compound	symmetry	case	method	result
Y3P2S	Immm	-	r²SCAN	reflectance (450 nm) 28 %; reflectance (550 nm) 25 %; reflectance (633 nm) 21 %; reflectance (650 nm) 19 %
monoclinic La2Mg3Ni2Zn	Cm	-	r²SCAN	states at the Fermi level per eV per atom of its element (La 5d) 0.96; states at the Fermi level per eV per atom of its element (La 4f) 0.10; states at the Fermi level per eV per atom of its element (Ni 3d) 0.36; states at the Fermi level per eV per atom of its element (Zn 3d) 0.008
orthorhombic LaMgZn10	Pmmm	-	r²SCAN	width of hyperbolic range 0.00 eV; mean interband ε2 from 800 to 2500 nm 46
NbMn4Fe	F-43m	-	r²SCAN	bulk modulus 131 GPa
monoclinic C3H10Br3NSn	P21	119Sn Mössbauer spectrum	r2SCAN+rVV10	isomer shift against CaSnO3 or SnO2 (Sn) 3.50 mm/s; quadrupole splitting (Sn) 1.05 mm/s; field gradient Vzz (Sn) -12.7 ×10²¹ V/m²; field gradient's asymmetry (Sn) 0.12
orthorhombic AgAuZn3	Cmcm	-	r²SCAN	nearest neighbours (Zn–Zn) 2.43 Å; nearest neighbours (Au–Zn) 2.54 Å; nearest neighbours (Ag–Ag) 2.88 Å
C4H9FNO3P	P212121	-	r2SCAN+rVV10	field gradient Vzz (P) 5.62 ×10²¹ V/m²; field gradient's asymmetry (P) 0.51; field gradient Vzz (N) 2.68 ×10²¹ V/m²; field gradient's asymmetry (N) 0.30; quadrupole coupling size (N) 1.32 MHz; highest NQR line (N) 1.09 MHz
rhombohedral Ti2PTe2	R-3m	-	r2SCAN+rVV10	formation energy -1.04 eV/atom